The etch step (*O)SiF3 + HF(g) + NH3(g) → *OH + NH3(g) + SiF4(g) (HF breaking the last Si-O back bond, with NH3 as the proton's relay) on (101) surface of α-cristobalite SiO₂ with a single-silanol density of 4.9 nm⁻² (1.63 nm² surface cell) was studied in HSE06-D3(BJ)//r2SCAN+rVV10 with a CCSD(T) cluster correction (remark: r2SCAN+rVV10 missed its lab check on barriers; a barrierless path may exist; a higher saddle may lie on the way; a lower path may exist; a proton is already shared or passed in the adsorbed state; the saddle covers only a later part of the step), where its activation barrier (from the adsorbed state) equals 0.72 eV and its overall barrier (largest rise from any state to a later one, desorption included) equals 1.73 eV.